DFT (r2SCAN) run on CaCu2ZnSi (Imm2) finished: plasma frequency = 5.61 eV, Fermi-surface rms average of v_F = 7.38 ×10⁵ m/s, ρ_0 × λ = 12.5 ×10⁻¹⁶ Ω m², minimum plasma energy ħω_p = 4.69 eV, maximum plasma frequency = 6.65 eV, product of resistivity and electron mean free path along the most favourable axis = 9.64 ×10⁻¹⁶ Ω m²
DFT (r2SCAN) run on Ba2Ge3Zn6 (P-62m, no. 189) finished: plasma frequency = 2.66 eV, Fermi-surface rms average of v_F = 5.09 ×10⁵ m/s, ρ_0 × λ = 36.3 ×10⁻¹⁶ Ω m², minimum plasma energy ħω_p = 1.83 eV, maximum plasma frequency = 3.82 eV, product of resistivity and electron mean free path along the most favourable axis = 17.5 ×10⁻¹⁶ Ω m²
DFT (r2SCAN) run on AuGaV (C2/m, no. 12) finished: plasma frequency = 3.73 eV, Fermi-surface rms average of v_F = 5.13 ×10⁵ m/s, ρ_0 × λ = 20.5 ×10⁻¹⁶ Ω m², minimum plasma energy ħω_p = 2.30 eV, maximum plasma frequency = 4.84 eV, product of resistivity and electron mean free path along the most favourable axis = 13.5 ×10⁻¹⁶ Ω m²
r2SCAN+U run on CeFe2O9Sr3 (P-3m1, no. 164) finished: plasma frequency = 1.54 eV, Fermi-surface rms average of v_F = 4.22 ×10⁵ m/s, ρ_0 × λ = 92.1 ×10⁻¹⁶ Ω m², minimum plasma energy ħω_p = 1.37 eV, maximum plasma frequency = 1.62 eV, product of resistivity and electron mean free path along the most favourable axis = 84.2 ×10⁻¹⁶ Ω m²
DFT (r2SCAN) run on Mg2AuAl (P63/mmc) finished: plasma frequency = 4.93 eV, Fermi-surface rms average of v_F = 8.22 ×10⁵ m/s, ρ_0 × λ = 18.9 ×10⁻¹⁶ Ω m², minimum plasma energy ħω_p = 3.26 eV, maximum plasma frequency = 5.59 eV, product of resistivity and electron mean free path along the most favourable axis = 15.9 ×10⁻¹⁶ Ω m²
DFT (r2SCAN) run on Al2BaSi2 (Cmcm, no. 63) finished: plasma frequency = 2.20 eV, Fermi-surface rms average of v_F = 5.30 ×10⁵ m/s, ρ_0 × λ = 58.4 ×10⁻¹⁶ Ω m², minimum plasma energy ħω_p = 1.79 eV, maximum plasma frequency = 2.43 eV, product of resistivity and electron mean free path along the most favourable axis = 48.3 ×10⁻¹⁶ Ω m²
DFT (r2SCAN) run on BaIn3 (P6_3/mmc, no. 194) finished: plasma frequency = 3.86 eV, Fermi-surface rms average of v_F = 5.85 ×10⁵ m/s, ρ_0 × λ = 20.5 ×10⁻¹⁶ Ω m², minimum plasma energy ħω_p = 3.01 eV, maximum plasma frequency = 5.15 eV, product of resistivity and electron mean free path along the most favourable axis = 12.6 ×10⁻¹⁶ Ω m²
DFT (r2SCAN) run on Hf3Ti2Zn (Cmmm, no. 65) finished: plasma frequency = 2.17 eV, Fermi-surface rms average of v_F = 1.94 ×10⁵ m/s, ρ_0 × λ = 22.0 ×10⁻¹⁶ Ω m², minimum plasma energy ħω_p = 1.13 eV, maximum plasma frequency = 2.67 eV, product of resistivity and electron mean free path along the most favourable axis = 14.0 ×10⁻¹⁶ Ω m²
DFT (r2SCAN) run on Cd2F9NaRb3 (P-3m1, no. 164) finished: plasma frequency = 0.78 eV, Fermi-surface rms average of v_F = 1.43 ×10⁵ m/s, ρ_0 × λ = 123 ×10⁻¹⁶ Ω m², minimum plasma energy ħω_p = 0.46 eV, maximum plasma frequency = 0.89 eV, product of resistivity and electron mean free path along the most favourable axis = 95.4 ×10⁻¹⁶ Ω m²
DFT (r2SCAN) run on Ag2La3Zn3 (Cmcm, no. 63) finished: plasma frequency = 2.52 eV, Fermi-surface rms average of v_F = 2.43 ×10⁵ m/s, ρ_0 × λ = 21.1 ×10⁻¹⁶ Ω m², minimum plasma energy ħω_p = 2.35 eV, maximum plasma frequency = 2.78 eV, product of resistivity and electron mean free path along the most favourable axis = 18.7 ×10⁻¹⁶ Ω m²
DFT (r2SCAN) run on In7LaNi5 (Imm2, no. 44) finished: plasma frequency = 2.59 eV, Fermi-surface rms average of v_F = 3.04 ×10⁵ m/s, ρ_0 × λ = 25.9 ×10⁻¹⁶ Ω m², minimum plasma energy ħω_p = 2.21 eV, maximum plasma frequency = 3.17 eV, product of resistivity and electron mean free path along the most favourable axis = 19.8 ×10⁻¹⁶ Ω m²
DFT (r2SCAN) run on AuGa3La (I4mm, no. 107) finished: plasma frequency = 4.24 eV, Fermi-surface rms average of v_F = 7.48 ×10⁵ m/s, ρ_0 × λ = 21.7 ×10⁻¹⁶ Ω m², minimum plasma energy ħω_p = 4.02 eV, maximum plasma frequency = 4.35 eV, product of resistivity and electron mean free path along the most favourable axis = 20.7 ×10⁻¹⁶ Ω m²
DFT (r2SCAN) run on Ti3Rh2Zn3 (P-62m) finished: plasma frequency = 3.12 eV, Fermi-surface rms average of v_F = 3.17 ×10⁵ m/s, ρ_0 × λ = 17.3 ×10⁻¹⁶ Ω m², minimum plasma energy ħω_p = 2.78 eV, maximum plasma frequency = 3.70 eV, product of resistivity and electron mean free path along the most favourable axis = 14.0 ×10⁻¹⁶ Ω m²
DFT (r2SCAN) run on AgAl4Ca2Pd3 (P-4m2, no. 115) finished: plasma frequency = 5.13 eV, Fermi-surface rms average of v_F = 6.50 ×10⁵ m/s, ρ_0 × λ = 12.8 ×10⁻¹⁶ Ω m², minimum plasma energy ħω_p = 4.31 eV, maximum plasma frequency = 5.49 eV, product of resistivity and electron mean free path along the most favourable axis = 10.9 ×10⁻¹⁶ Ω m²
DFT (r2SCAN) run on C14 TiZn2 (P63/mmc) finished: plasma frequency = 3.52 eV, Fermi-surface rms average of v_F = 3.86 ×10⁵ m/s, ρ_0 × λ = 16.3 ×10⁻¹⁶ Ω m², minimum plasma energy ħω_p = 3.23 eV, maximum plasma frequency = 4.04 eV, product of resistivity and electron mean free path along the most favourable axis = 11.9 ×10⁻¹⁶ Ω m²
DFT (r2SCAN) run on GeSc6Te5 (C2/m, no. 12) finished: plasma frequency = 2.91 eV, Fermi-surface rms average of v_F = 3.53 ×10⁵ m/s, ρ_0 × λ = 21.6 ×10⁻¹⁶ Ω m², minimum plasma energy ħω_p = 2.72 eV, maximum plasma frequency = 3.09 eV, product of resistivity and electron mean free path along the most favourable axis = 19.5 ×10⁻¹⁶ Ω m²
DFT (r2SCAN) run on Ca6Cu3Ge5 (Cm, no. 8) finished: plasma frequency = 2.39 eV, Fermi-surface rms average of v_F = 3.67 ×10⁵ m/s, ρ_0 × λ = 36.8 ×10⁻¹⁶ Ω m², minimum plasma energy ħω_p = 0.74 eV, maximum plasma frequency = 3.46 eV, product of resistivity and electron mean free path along the most favourable axis = 18.2 ×10⁻¹⁶ Ω m²
DFT (r2SCAN) run on Pd4Sc5Zr (P4/mmm, no. 123) finished: plasma frequency = 4.78 eV, Fermi-surface rms average of v_F = 4.97 ×10⁵ m/s, ρ_0 × λ = 11.4 ×10⁻¹⁶ Ω m², minimum plasma energy ħω_p = 3.07 eV, maximum plasma frequency = 5.43 eV, product of resistivity and electron mean free path along the most favourable axis = 9.25 ×10⁻¹⁶ Ω m²
DFT (r2SCAN) run on AsInPt6 (P4/mmm, no. 123) finished: plasma frequency = 2.86 eV, Fermi-surface rms average of v_F = 2.85 ×10⁵ m/s, ρ_0 × λ = 18.4 ×10⁻¹⁶ Ω m², minimum plasma energy ħω_p = 2.80 eV, maximum plasma frequency = 2.90 eV, product of resistivity and electron mean free path along the most favourable axis = 17.6 ×10⁻¹⁶ Ω m²
DFT (r2SCAN) run on Al4La3Pd4 (Immm, no. 71) finished: plasma frequency = 3.50 eV, Fermi-surface rms average of v_F = 4.73 ×10⁵ m/s, ρ_0 × λ = 20.0 ×10⁻¹⁶ Ω m², minimum plasma energy ħω_p = 3.24 eV, maximum plasma frequency = 3.93 eV, product of resistivity and electron mean free path along the most favourable axis = 16.4 ×10⁻¹⁶ Ω m²
DFT (r2SCAN) run on GaSc6Sn2 (P-62m, no. 189) finished: plasma frequency = 2.01 eV, Fermi-surface rms average of v_F = 2.73 ×10⁵ m/s, ρ_0 × λ = 35.3 ×10⁻¹⁶ Ω m², minimum plasma energy ħω_p = 1.37 eV, maximum plasma frequency = 2.89 eV, product of resistivity and electron mean free path along the most favourable axis = 17.0 ×10⁻¹⁶ Ω m²
r2SCAN+rVV10 run on BaPt2Sr3 (C2/m, no. 12) finished: plasma frequency = 2.37 eV, Fermi-surface rms average of v_F = 4.63 ×10⁵ m/s, ρ_0 × λ = 42.7 ×10⁻¹⁶ Ω m², minimum plasma energy ħω_p = 2.20 eV, maximum plasma frequency = 2.56 eV, product of resistivity and electron mean free path along the most favourable axis = 38.8 ×10⁻¹⁶ Ω m²
DFT (r2SCAN) run on MnNi8Sc3 (R3m, no. 160) finished: plasma frequency = 3.14 eV, Fermi-surface rms average of v_F = 3.01 ×10⁵ m/s, ρ_0 × λ = 15.9 ×10⁻¹⁶ Ω m², minimum plasma energy ħω_p = 3.14 eV, maximum plasma frequency = 3.15 eV, product of resistivity and electron mean free path along the most favourable axis = 15.9 ×10⁻¹⁶ Ω m²
DFT (r2SCAN) run on Mn2Ni3Rh3 (Pmmm, no. 47) finished: plasma frequency = 3.66 eV, Fermi-surface rms average of v_F = 2.72 ×10⁵ m/s, ρ_0 × λ = 11.4 ×10⁻¹⁶ Ω m², minimum plasma energy ħω_p = 1.79 eV, maximum plasma frequency = 4.40 eV, product of resistivity and electron mean free path along the most favourable axis = 7.98 ×10⁻¹⁶ Ω m²
DFT (r2SCAN) run on Ag2BaO3 (Pmmn, no. 59) finished: plasma frequency = 3.72 eV, Fermi-surface rms average of v_F = 6.03 ×10⁵ m/s, ρ_0 × λ = 22.4 ×10⁻¹⁶ Ω m², minimum plasma energy ħω_p = 0.29 eV, maximum plasma frequency = 6.40 eV, product of resistivity and electron mean free path along the most favourable axis = 7.60 ×10⁻¹⁶ Ω m²
r2SCAN+rVV10 run on PSbY2 (R-3m, no. 166) finished: plasma frequency = 2.44 eV, Fermi-surface rms average of v_F = 6.90 ×10⁵ m/s, ρ_0 × λ = 57.9 ×10⁻¹⁶ Ω m², minimum plasma energy ħω_p = 2.23 eV, maximum plasma frequency = 2.53 eV, product of resistivity and electron mean free path along the most favourable axis = 54.5 ×10⁻¹⁶ Ω m²
DFT (r2SCAN) run on Ge6Lu4Zn5 (Cmc2_1, no. 36) finished: plasma frequency = 1.33 eV, Fermi-surface rms average of v_F = 4.21 ×10⁵ m/s, ρ_0 × λ = 126 ×10⁻¹⁶ Ω m², minimum plasma energy ħω_p = 1.00 eV, maximum plasma frequency = 1.50 eV, product of resistivity and electron mean free path along the most favourable axis = 102 ×10⁻¹⁶ Ω m²
DFT (r2SCAN) run on CuGa2MgSc4 (R-3m, no. 166) finished: plasma frequency = 2.76 eV, Fermi-surface rms average of v_F = 2.74 ×10⁵ m/s, ρ_0 × λ = 19.4 ×10⁻¹⁶ Ω m², minimum plasma energy ħω_p = 2.70 eV, maximum plasma frequency = 2.89 eV, product of resistivity and electron mean free path along the most favourable axis = 18.9 ×10⁻¹⁶ Ω m²
DFT (r2SCAN) run on Rh9V2W (P4/mmm, no. 123) finished: plasma frequency = 5.29 eV, Fermi-surface rms average of v_F = 5.23 ×10⁵ m/s, ρ_0 × λ = 9.71 ×10⁻¹⁶ Ω m², minimum plasma energy ħω_p = 4.97 eV, maximum plasma frequency = 5.45 eV, product of resistivity and electron mean free path along the most favourable axis = 9.24 ×10⁻¹⁶ Ω m²
DFT (r2SCAN) run on CaLa4Y (P4/mmm, no. 123) finished: plasma frequency = 2.52 eV, Fermi-surface rms average of v_F = 2.92 ×10⁵ m/s, ρ_0 × λ = 24.1 ×10⁻¹⁶ Ω m², minimum plasma energy ħω_p = 1.18 eV, maximum plasma frequency = 2.97 eV, product of resistivity and electron mean free path along the most favourable axis = 17.5 ×10⁻¹⁶ Ω m²
DFT (r2SCAN) run on B2Ni3Ta2 (Cmmm, no. 65) finished: plasma frequency = 3.35 eV, Fermi-surface rms average of v_F = 3.34 ×10⁵ m/s, ρ_0 × λ = 15.8 ×10⁻¹⁶ Ω m², minimum plasma energy ħω_p = 1.91 eV, maximum plasma frequency = 4.17 eV, product of resistivity and electron mean free path along the most favourable axis = 10.6 ×10⁻¹⁶ Ω m²
DFT (r2SCAN) run on BaIn8 (I4/mmm, no. 139) finished: plasma frequency = 5.14 eV, Fermi-surface rms average of v_F = 8.58 ×10⁵ m/s, ρ_0 × λ = 17.0 ×10⁻¹⁶ Ω m², minimum plasma energy ħω_p = 4.59 eV, maximum plasma frequency = 6.10 eV, product of resistivity and electron mean free path along the most favourable axis = 12.6 ×10⁻¹⁶ Ω m²